crystal; space group; case; method; remark; result
triclinic Ba3SrCa2W2O12 (001); #1; -; DFT-r2SCAN; with the H2O split; E_ads (H2O, metal/metalloid ion site) -2.02 eV
trigonal ordered Mg0.2Zn0.8O (11-20); #156; -; DFT-r2SCAN; -; "E_ads (H2O, metal/metalloid ion site) -1.56 eV; E_ads (NH3, metal/metalloid ion site) -1.50 eV; cation-site adsorption energy of H2O relative to that of NH3 -0.07 eV"
SrV3O7; Pmmn; (001) surface; r2SCAN+U; -; "E_ads (H2O, metal/metalloid ion site) -0.86 eV; E_ads (CO, metal/metalloid ion site) -0.30 eV; cation-site adsorption energy of CO relative to that of H2O 0.56 eV"
tetragonal Ba2ZnGe2O7 (001); #113; on: cation; DFT-r2SCAN; -; "E_ads (H2O, metal/metalloid ion site) -1.10 eV; E_ads (NH3, metal/metalloid ion site) -0.70 eV; cation-site adsorption energy of H2O relative to that of NH3 -0.40 eV"
tetragonal Zr3SiO8 (001); #121; -; DFT-r2SCAN; -; "E_ads (H2O, metal/metalloid ion site) -1.30 eV; E_ads (NH3, metal/metalloid ion site) -1.37 eV; cation-site adsorption energy of H2O relative to that of NH3 0.07 eV"
monoclinic NiTeO4 (100); #14; on: cation; DFT-r2SCAN; -; "E_ads (H2O, metal/metalloid ion site) -1.59 eV; E_ads (NH3, metal/metalloid ion site) -1.76 eV; cation-site adsorption energy of H2O relative to that of NH3 0.17 eV"
cubic In3VO6 (111); #206; on: cation; r2SCAN+U; with the H2O split; "E_ads (H2O, metal/metalloid ion site) -1.93 eV; cation-site adsorption energy of CO relative to that of H2O 1.40 eV"
bixbyite Lu2O3 (111); -; on: cation; DFT-r2SCAN; with the H2O split; "E_ads (H2O, metal/metalloid ion site) -2.23 eV; cation-site adsorption energy of H2O relative to that of NH3 -1.28 eV"
tetragonal MgTa2O6 (100); #136; -; DFT-r2SCAN; -; "E_ads (H2O, metal/metalloid ion site) -1.45 eV; E_ads (NH3, metal/metalloid ion site) -1.63 eV; cation-site adsorption energy of H2O relative to that of NH3 0.18 eV"
tetragonal HfV2O6 (101); #136; on: cation; r2SCAN+U; -; "E_ads (H2O, metal/metalloid ion site) -1.04 eV; E_ads (NH3, metal/metalloid ion site) -1.25 eV; cation-site adsorption energy of H2O relative to that of NH3 0.20 eV"
orthorhombic ZnInGaO4 (110); #74; -; DFT-r2SCAN; -; "E_ads (H2O, metal/metalloid ion site) -1.24 eV; E_ads (NH3, metal/metalloid ion site) -1.25 eV; cation-site adsorption energy of H2O relative to that of NH3 0.01 eV"
trigonal CrSnAsO6 (11-22); #149; on: cation; r2SCAN+U; -; "E_ads (H2O, metal/metalloid ion site) -1.40 eV; E_ads (NH3, metal/metalloid ion site) -1.54 eV; cation-site adsorption energy of H2O relative to that of NH3 0.14 eV"